Computed values

At the DFT (PBEsol) level, a 6-atom Pt cluster on bare α-Al2O3(0001) (lowest form found, unreacted with the surface) (remark: the same calculation in r2SCAN+rVV10 missed its lab check; the program warned about an electronic state) shows an E$_{b}$/n relative to isolated gas-phase atoms (positive = bound) of 4.60 eV. At the HSE06+D3(BJ)//r2SCAN+rVV10 level, an adsorbed W4 cluster on the basal plane of monolayer 1T-PtSe$_{2}$ (lowest-energy structure found, unreacted with the surface) (remark: the same calculation in r2SCAN+rVV10 missed its lab check; rests on an intact structure that is metastable against reacting with the surface) shows an E$_{b}$/n relative to isolated gas-phase atoms (positive = bound) of 4.58 eV and a splitting energy into 2-atom + 2-atom adsorbed clusters of 4.37 eV. At the rev-vdW-DF2 level, Nb_3 on monolayer h-BN (lowest-energy structure found, unreacted with the surface) (remark: the same calculation in r2SCAN+rVV10 missed its lab check; the program warned about an electronic state) shows an E$_{b}$/n relative to isolated gas-phase atoms (positive = bound) of 4.22 eV. At the DFT (PBEsol) level, Sn_4 cluster on graphene (lowest-energy structure found, unreacted with the surface) (remark: the same calculation in r2SCAN+rVV10 missed its lab check; the program warned about an electronic state) shows an E$_{b}$/n relative to isolated gas-phase atoms (positive = bound) of 2.56 eV. At the DFT (PBEsol) level, a supported Pt_4 cluster on bare TaC(100) (lowest-energy structure found, unreacted with the surface) (remark: the same calculation in r2SCAN+rVV10 missed its lab check; the program warned about an electronic state) shows an E$_{b}$/n relative to isolated gas-phase atoms (positive = bound) of 5.94 eV. According to DFT (PBEsol), Sb3 cluster on defective freestanding 1L-MoS$_{2}$, with 1 of every 16 top-face S atoms missing (lowest-energy structure found, unreacted with the surface) (remark: the same calculation in r2SCAN+rVV10 missed its lab check; a cluster changed between flat and heaped in this method; the flat form isn't level) has an E$_{b}$/n relative to isolated gas-phase atoms (positive = bound) of 2.76 eV. According to DFT (PBEsol), supported Sn_3 cluster on bare β-phase Mo$_{2}$N(001) (lowest-energy structure found, unreacted with the surface) (remark: the same calculation in r2SCAN+rVV10 missed its lab check; the program warned about an electronic state) has an E$_{b}$/n relative to isolated gas-phase atoms (positive = bound) of 4.44 eV. At the DFT (PBEsol) level, a 2-atom Pt cluster on Mo(110) (lowest form found, unreacted with the surface) (remark: the same calculation in r2SCAN+rVV10 missed its lab check; the program warned about an electronic state) shows an E$_{b}$/n relative to isolated gas-phase atoms (positive = bound) of 6.96 eV. At the DFT (PBEsol) level, a supported Pt_2 cluster on bare AlN(10-10) (lowest-energy structure found, unreacted with the surface) (remark: the same calculation in r2SCAN+rVV10 missed its lab check; the program warned about an electronic state) shows an E$_{b}$/n relative to isolated gas-phase atoms (positive = bound) of 4.74 eV. According to HSE06+D3(BJ)//r2SCAN+rVV10, a cluster of 2 Ru atoms on Si(111) with each top Si atom bonded to one CH$_{3}$ (lowest-energy structure found, unreacted with the surface) (remark: the same calculation in r2SCAN+rVV10 missed its lab check; may include a change of the surface itself; a much lower form may have been missed; rests on an intact structure that is metastable against reacting with the surface) has an E$_{b}$/n relative to isolated gas-phase atoms (positive = bound) of 1.33 eV. According to HSE06+D3(BJ)//r2SCAN+rVV10, 4-atom Au cluster on clean Ge(100), p(2×2) asymmetric-dimer reconstruction (lowest-energy structure found, unreacted with the surface) (remark: the same calculation in r2SCAN+rVV10 missed its lab check; rests on an intact structure that is metastable against reacting with the surface; the flat form isn't level) has an E$_{b}$/n relative to isolated gas-phase atoms (positive = bound) of 3.06 eV and a splitting energy into 2-atom + 2-atom adsorbed clusters of 0.73 eV. According to HSE06+D3(BJ)//r2SCAN+rVV10, a cluster of 2 Mo atoms on a 4H-SiC(0001) surface whose top-layer Si atoms are each terminated by a single H (lowest-energy configuration found, surface reaction allowed) (remark: the same calculation in r2SCAN+rVV10 missed its lab check; it reacts with the surface, and a lower structure may well be missing) has an E$_{b}$/n relative to isolated gas-phase atoms (positive = bound) of 2.73 eV. At the DFT (PBEsol) level, a 2-atom Pt cluster on TiN(111) capped by 1 ML O occupying the N sites of the following layer (lowest-energy structure found, unreacted with the surface) (remark: the same calculation in r2SCAN+rVV10 missed its lab check; rests on an intact structure that is metastable against reacting with the surface; the program warned about an electronic state; an idealized termination) shows an E$_{b}$/n relative to isolated gas-phase atoms (positive = bound) of 2.89 eV. According to DFT (PBEsol), Pt_3/WC(0001)-W (clean surface, W-terminated) (lowest-energy structure found, unreacted with the surface) (remark: the same calculation in r2SCAN+rVV10 missed its lab check; the program warned about an electronic state) has an E$_{b}$/n relative to isolated gas-phase atoms (positive = bound) of 7.06 eV. According to HSE06+D3(BJ)//r2SCAN+rVV10, Fe_6 cluster on the clean m-HfO$_{2}$(-111) surface (lowest-energy structure found, unreacted with the surface) (remark: the same calculation in r2SCAN+rVV10 missed its lab check; the program warned about an electronic state) has an E$_{b}$/n relative to isolated gas-phase atoms (positive = bound) of 2.40 eV and a splitting energy into 4-atom + 2-atom adsorbed clusters of 1.72 eV. According to DFT (PBEsol), Pt cluster with 5 atoms on W(110) (lowest-energy structure found, unreacted with the surface) (remark: the same calculation in r2SCAN+rVV10 missed its lab check; the program warned about an electronic state) has an E$_{b}$/n relative to isolated gas-phase atoms (positive = bound) of 7.29 eV.